Calculated properties

Sc5Al3N8 (space group R-3m), -1.5% uniaxial strain along [1-100]
functional: r2SCAN meta-GGA
energy relative to the unstrained cell: 3.056 meV/atom
uniaxial stress, positive in tension: -6.223 GPa

HgZnAl₆ (space group P4/mmm), +2.4% biaxial strain in the (110) plane, other dimensions held
functional: PET-OMat-S (machine-learned potential)
energy relative to the unstrained cell: 8.222 meV/atom
mean in-plane stress, positive in tension: 2.912 GPa

Sn₄S₂SeTe (space group C2/m), -0.5% biaxial strain in the (100) plane
functional: PET-OMat-S (machine-learned potential)
energy relative to the unstrained cell: 0.164 meV/atom
mean in-plane stress, positive in tension: -0.205 GPa

Hf2ZrTiS8 (space group P2/m), +4.5% uniaxial strain along [010]
functional: PET-OMat-S+D3(BJ) (machine-learned potential)
energy relative to the unstrained cell: 15.80 meV/atom
uniaxial stress, positive in tension: 5.302 GPa